crystal & space group & case & functional & remark & result \\
\hline
TiCdSi₂O₇ & C2, monoclinic & - & HSE06 hybrid DFT & doubtful & effective mass of electrons 2.16 mₑ \\
intermetallic Nb₃Pd & Pm3̄n, cubic & - & r2SCAN meta-GGA & - & Voigt-Reuss-Hill Poisson ratio ν_VRH 0.328; aggregate compressional wave velocity VP 5.666 km s⁻¹; shear sound speed (polycrystalline) 2.868 km s⁻¹; Debye temperature from elastic constants 370.0 K \\
Mn3Co4Sn & P4/mmm & - & r2SCAN meta-GGA & - & atomic volume 12.4 Å^3/atom \\
CrRu2ZnHg & Pmmn & - & PET-OMat-S (machine-learned potential) & without LO-TO splitting & top zone-centre optical mode 281 cm⁻¹ \\
cesium rubidium ruthenium fluoride Cs₂RbRuF₆ & I4/m, tetragonal & - & PET-OMat-S (machine-learned potential) & - & elastic stiffness coefficient c44 0.54 GPa; Voigt-Reuss-Hill Poisson ratio ν_VRH 0.420 \\
molybdenum chromium ruthenium nitride Mo₂CrRuN₄ & P3̄m1, trigonal & P-3m1 order with 9% unlike pairs & GGA-PBEsol & - & atomic volume 9.4 Å^3/atom \\
intermetallic LaCuAl & P6̄m2, hexagonal & - & optB88-vdW & without LO-TO splitting & top zone-centre optical mode 266 cm⁻¹ \\
HgZn6Se7 & R3m & - & mTASK & - & effective mass of electrons 0.17 mₑ \\
magnesium niobium oxide Mg₃Nb₂O₈ & C2/m, monoclinic & - & TASK & - & calculated lowest direct bandgap 5.400 eV \\
C₂H₆Br₂SSe & P2₁/c, monoclinic & at 1 GPa & DFT-LDA & - & calculated lowest direct bandgap 2.063 eV \\
lithium silver chromium oxide LiAgCrO₄ & I4̄, tetragonal & +2.4% uniaxial strain along [001] & GW (G₀W₀@HSE06) & - & calculated lowest direct bandgap 4.775 eV; median ħω of optical transitions 8.443 eV \\
WCl₃Br & C2/m, monoclinic & at 0.5 GPa & r2SCAN+D3(BJ) & - & lattice parameter a 11.93 angstrom; cell parameter along the b axis 6.589 angstrom; lattice constant c 7.970 angstrom; mass per unit volume 5.169 g/cm3; average nearest-neighbor distance ⟨dNN⟩ 2.378 angstrom; shortest Br–neighbor distance in the first coordination shell 2.652 angstrom \\